Simulation summary

Mg4SnSb (magnesium tin antimonide) (space group P4/mmm), neutral C in an interstitial position, supercell of 48 atoms
functional: GGA-PBEsol
density of states within about 0.4 eV of the Fermi energy: 0.347 states/eV per atom

TaFePt2 (space group I4/mmm), neutral Fe vacancy, 36-atom cell
functional: GGA-PBEsol
density of states within about 0.4 eV of the Fermi energy: 0.598 states/eV per atom
spin polarization near the Fermi level: -40.39 %
net spin magnetic moment per cell: 17.23 Bohr magnetons
maximum local spin moment: 2.308 Bohr magnetons

Y-Rh-Cu compound YRh3Cu2 (space group P6/mmm), Hf at the Y position, 1 of 6 replaced
functional: vdW-DF3-opt2
density of states within about 0.4 eV of the Fermi energy: 0.937 states/eV per atom

Nb5Pt4Cu (space group P4/mmm), neutral Cu vacancy, 40-atom cell
functional: r2SCAN+SOC
remark: doubtful
density of states within about 0.4 eV of the Fermi energy: 0.742 states/eV per atom

La-Ni-Ga compound La2Ni3Ga2 (space group P21/m), Sn at the Ga position, 1 of 8 replaced
functional: DFT-LDA
density of states within about 0.4 eV of the Fermi energy: 0.678 states/eV per atom

TaSi2 (tantalum silicide) (space group P3112), Re at the Si position, 1 of 18 replaced
functional: r²SCAN
density of states within about 0.4 eV of the Fermi energy: 0.339 states/eV per atom

La3Pt2Zn4 (space group C2/m)
functional: GGA-PBEsol
density of states within about 0.4 eV of the Fermi energy: 0.695 states/eV per atom

Ta2CrB2 (tantalum chromium boride) (space group P4/mbm), C at the B position, 1 of 12 replaced
functional: r²SCAN
density of states within about 0.4 eV of the Fermi energy: 0.264 states/eV per atom

RhLa6P2S3 (space group C2/m)
functional: HSE
density of states within about 0.4 eV of the Fermi energy: 0.395 states/eV per atom

PuNi2Si2 (plutonium nickel silicide) (space group I4/mmm), neutral Pu antisite on the Ni site, supercell of 40 atoms
functional: BEEF-vdW
density of states within about 0.4 eV of the Fermi energy: 1.513 states/eV per atom
spin polarization near the Fermi level: 9.02 %
net spin magnetic moment per cell: 5.009 Bohr magnetons
maximum local spin moment: 5.061 Bohr magnetons

Nb-Mo compound NbMo5 (space group C2/m), neutral Mo monovacancy (site 3 of 3), supercell of 36 atoms
functional: r2SCAN+SOC
density of states within about 0.4 eV of the Fermi energy: 0.636 states/eV per atom

BaAu11Zn (space group P-1), neutral Au vacancy (next to 11 Au, 1 Ba and 1 Zn), 26-atom cell
functional: r²SCAN
density of states within about 0.4 eV of the Fermi energy: 0.263 states/eV per atom

Ta2Si (tantalum silicide) (space group I4/mcm), W at the Si position, 1 of 8 replaced
functional: r2SCAN+SOC
density of states within about 0.4 eV of the Fermi energy: 0.605 states/eV per atom

LaAl2Si2 (lanthanum aluminum silicide) (space group Fmmm)
functional: GGA-PBEsol
density of states within about 0.4 eV of the Fermi energy: 0.560 states/eV per atom

Ba-Sr-Mg compound BaSrMg4 (space group F-43m)
functional: HSE12s+SOC
density of states within about 0.4 eV of the Fermi energy: 0.739 states/eV per atom

Th7Te12 (thorium telluride) (space group P-6), neutral N in an interstitial position, supercell of 38 atoms
functional: GGA-PBEsol
density of states within about 0.4 eV of the Fermi energy: 0.328 states/eV per atom